Computed values

Ge$_{5}$Si$_{2}$C (Pm) by r2SCAN+SOC -> density of states within about 0.4 eV of the Fermi level 0.089 states/eV per atom